HfPd4Te5Se5 [P3m1] | r²SCAN+rVV10 | cell length a 3.882 Å | c-axis length 26.98 Å
(001)-oriented orthorhombic Ti$_{2}$NbSi$_{6}$ surface [C222], 19.7 Å film | MACE-MPA-0 (machine-learned potential) | surface formation energy 1.79 J/m2
chalcopyrite AgInSe2 [I-42d], (110) surface, 6.4 Å film | DFT (LDA) | CBM depth below vacuum 4.59 eV
cubic NiAg$_{7}$Al$_{8}$ [Pm$\bar{3}$m] | EAM (force field) (remark: doubtful: the cell is unstable against strain in DFT) | second-order elastic constant C$_{11}$ 65.68 GPa | second-order elastic constant C$_{12}$ 82.66 GPa | second-order elastic constant C$_{44}$ 37.59 GPa
orthorhombic MgAs$_{2}$ [Pna2$_{1}$] | hybrid DFT (HSE06) | electron band mass 0.45 m_e
cubic TiMo$_{2}$Mn [F$\bar{4}$3m] | mBEEF | D(E) averaged from about 0.4 eV below to about 0.4 eV above E$_{F}$ 0.754 states/eV per atom
tetragonal Ba$_{2}$ZrRuO$_{6}$ [I4/mmm], point defect H$_{O}$, 1 in 18 | DFT (r2SCAN) | D(E) averaged from about 0.4 eV below to about 0.4 eV above E$_{F}$ 0.223 states/eV per atom | electron spin polarization in an energy window around E$_{F}$ -97.37 % | net spin magnetic moment per cell 5 Bohr magnetons | max. atomic spin moment m$_{s}$ 1.211 Bohr magnetons
(11$\bar{2}$0)-oriented trigonal Ce$_{2}$O$_{2}$S surface [P$\bar{3}$m1], 5.9 Å film | hybrid DFT (HSE06) | valence band maximum below the vacuum level 3.18 eV
monoclinic Sr$_{6}$IrRhC$_{6}$P$_{4}$N$_{2}$ [Pm] | DFT (PBEsol) | bulk elastic modulus 32 GPa
monoclinic Ag$_{2}$FeSiS$_{4}$ [Pc], point defect In$_{Si}$, 1 in 4 | SevenNet-0 (machine-learned potential) | substitution energy 0.44 eV
tetragonal AgIn$_{3}$P$_{2}$Te$_{2}$ [P$\bar{4}$m2] | hybrid DFT (HSE06) | calculated highest occupied to lowest unoccupied eigenvalue gap 0.765 eV
(11$\bar{2}$0)-oriented hexagonal PtPd surface [P$\bar{6}$m2], 4.1 Å film | DFT (r2SCAN) | average nearest-neighbor distance 2.608 Å | film thickness measured between the outermost atomic centers 2.640 Å | minimum atomic pair distance r$_{min}$ 2.499 Å
RuLaBa₂O₆ [R-3], substitutional Pt impurity at the Ru site (Pt_{Ru}), on 1 of 4 sublattice sites | DFT (LDA) (remark: not the ground state; doubtful: it includes the strain energy of another functional's geometry) | substitution energy 1.19 eV
InSb [P3m1], Pd substituting for In, 1 in 18 | SOGGA | calculated highest occupied to lowest unoccupied eigenvalue gap 0.000 eV
CdI2-type zirconium ditelluride, point defect K$_{Zr}$, 1 in 9 | hybrid DFT (HSE06) | D(E) averaged from about 0.4 eV below to about 0.4 eV above E$_{F}$ 0.295 states/eV per atom
Y21Se12Cl2 [P-3], far pair | DFT (r2SCAN) | minimum Cl–Cl separation 6.738 Å
(010)-oriented monoclinic ScHfAu$_{4}$ surface [C2/m], 7.0 Å film | DFT (r2SCAN) | average nearest-neighbor distance 2.746 Å | film thickness measured between the outermost atomic centers 5.243 Å | minimum atomic pair distance r$_{min}$ 2.724 Å
Co2Ag2Cu3 [C2/m], (100) surface, 8.5 Å film | DFT (PBEsol) | average nearest-neighbor distance 2.444 Å | film thickness measured between the outermost atomic centers 7.315 Å | minimum atomic pair distance r$_{min}$ 2.295 Å
TiCu5 [F-43m], neutral Ti vacancy, 24-atom cell, Cu-rich | DFT (LDA) (remark: doubtful: it includes the strain energy of another functional's geometry) | formation enthalpy 2.55 eV
orthorhombic Ti$_{2}$MoCo$_{3}$Si$_{3}$ [Amm2] | PET-OMat-S (machine-learned potential) | bulk elastic modulus 197 GPa
(001)-oriented tetragonal NbRh$_{8}$ surface [I4/mmm], 5.7 Å film | r²SCAN+rVV10 | surface formation energy 3.11 J/m2
GaSH [P1], Cd substituting for Ga (site 2 of 2), 1 in 8 | DFT (LDA) (remark: doubtful: the moment doesn't fit the electron count, so bands are partly filled on this k-mesh) | net spin magnetic moment per cell 0.875 Bohr magnetons | max. atomic spin moment m$_{s}$ 0.078 Bohr magnetons
(100)-oriented tetragonal HfCuSiAs surface [P4/nmm], 7.2 Å film | AM05 | D(E) averaged from about 0.2 eV below to about 0.2 eV above E$_{F}$ 0.443 states/eV per atom
(110)-oriented cubic HfIrSn surface [F$\bar{4}$3m], 6.7 Å film | optB88-vdW (remark: doubtful: it includes the strain energy of another functional's geometry) | surface formation energy 1.78 J/m2